| formula | case | functional | remark | s-orbital spin population in the atom's PAW sphere [electrons] | p component of the local spin magnetization in the PAW sphere [electrons] | nd↑ − nd↓ in the atom's PAW sphere [electrons] |
|---|---|---|---|---|---|---|
| a-InGaZnO₄ (low density, 4.75 g/cc) | Zn atom (neighbours O at 1.89, 1.94, 1.96 and 2.07 Å; nearest metal In at 3.05 Å; 4.71 Å from the defect) at an O vacancy (charge +1; the missing O was bonded to 2 In and 1 Ga; nearest metals Ga at 1.8 Å, In at 2.1 Å, Zn at 3.3 Å, In at 3.5 Å and In at 3.7 Å) | r2SCAN | a learned potential made the glass; this form is never the stable one in HSE06 | 0.003 | 0.002 | 0.002 |